Calculated properties

Crystal & System & Theory & Remark & Result \\
\hline
amorphous Si3N4 functionalized with NH2 (4.3/nm²) and NH (4.3/nm²) & etch step (*N)3SiF + HCl(g) → (*N)2SiClF + *NH (HCl breaking the Si-N back bond), central Si with r(Si–F) = 1.60 Å and r(Si–N) = 1.73, 1.76, 1.78 Å before reaction, scissile bond 1.73 Å, A_cell = 1.16 nm² & rev-vdW-DF2//r²SCAN+rVV10 & not checked against measurements; one patch of a glass that a learned potential made; one site of one small amorphous model; the surface is metastable, as it has a lower form & reaction energy (from the separated reactants to the product, at the best site found) -1.26 eV \\
m-hafnium(IV) oxide & La incorporated on the Hf sublattice neighboring F in an interstitial position, charge -2, atom: Hf with 7 O at 2.00 to 2.32 Å and 1 F at 2.24 Å, 2.2 Å from the defect & HSE06 ΔSCF on r²SCAN geometries & such values missed their lab check, which had only other elements; the frozen core may make Hf's shifts 10 to 20% too large & core-level Hf 4f binding-energy shift (relative to the perfect crystal) -0.40 eV \\
an As vacancy near the interface of Al2O3 on As-terminated GaAs(001) & 3.6 Å into the GaAs from interface 1, the upper As-terminated (001) face of GaAs against Al2O3, at a site bonded to 4 Ga & DFT-r2SCAN & one site in one model; the defect moves or rebonds away from this site; not converged with the cell's size; the same calculation in HSE06 missed its lab check & transition level above valence band of GaAs (-1/-3) 0.83 eV \\
amorphous InGaZnO4 & reaction In-O + HBr → In-Br + H-O of one molecule with one In-O bond, at one 2.19 Å bond picked for a low transition state, with the attacked In bonded to 6 O, and the leaving O to 1 Zn and 3 In at angles of 93°, 98° and 128° to the bond & PBE0-D3(BJ) on r²SCAN+rVV10 geometries & a learned potential made the glass; the molecule falls apart with no barrier; the attacked bond doesn't fully break & theoretical gap of the cell at Γ (in the product) 3.21 eV \\
hydroxylated α-Al2O3(0001) (15.3 bridging OH/nm²) & band of the O-Si stretch of SiH3 bonded to O (mixed with the antisymmetric deformation of SiH3 bonded to O; skeletal bend at Al bonded to six O; one mode per cell) at the reacting site after the step O-H* + SiH3(NSi2H6) → O-SiH3* + disilazane, 1.4 nm² surface cell & r²SCAN+rVV10 & the product may have lower forms & share of the named motion in the band 58 % \\
Re on Ta's site in amorphous Ta50Si20N30 & mean over sites & RPBE on r²SCAN geometries & not checked against measurements; a learned potential made the glass; only 2 sites gave a value; sites were chosen for an easy hop of the host's atom & binding energy to a neighbouring Ta vacancy (positive if they attract) -0.11 eV; activation energy of the vacancy hop relative to Ta's own (barrier difference less binding) -0.25 eV \\
polar o-ZrO2 with 12.5% of the cations replaced by Ti & biaxially strained (0%) (111) film, single Zr28Ti4O64 SQS, coherent polarization reversal through the tetragonal structure & DFT-PBEsol & not checked against measurements & switching barrier 37.4 meV per formula unit; energy of the reversed state relative to the start, with the dopants left in place 3.2 meV per formula unit; spontaneous polarization (half the charge switched along c) 53.5 μC/cm² \\
ligand redistribution ReF6(g) + AlH3(g) → ReHF5(g) + AlH2F(g) & - & r²SCAN-D4//ωB97X-D3(BJ) & not checked against measurements; strong spin-orbit coupling is left out & reaction enthalpy at 298 K -85.8 kJ/mol \\